Calculated properties

SiO2 on Si0.75Ge0.25(001) strained to Si, Si dangling bond (backed by two Si and one Ge, a model of the Pb1 centre) with N in place of the Si near the interface, 1.0 Å into the Si0.75Ge0.25 from interface 1 by r²SCAN (remark: one site in one model; not checked against measurements) → passivation reaction energy (negative if exothermic) exchanging atoms with N2 molecules and Si (Fermi level at mid-gap of Si0.75Ge0.25) -1.52 eV
a Si dangling bond (backed by two Si and one Ge) with N in place of the Si near the interface of HfO2/SiO2 on Si0.5Ge0.5(001) strained to Si, 0.6 Å into the Si0.5Ge0.5 from interface 1, the upper (001) face of Si0.5Ge0.5 against SiO2 by r²SCAN (remark: one site in one model; not checked against measurements) → passivation reaction energy (negative if exothermic) exchanging atoms with N2 molecules and Si (Fermi level at mid-gap of Si0.5Ge0.5) -0.07 eV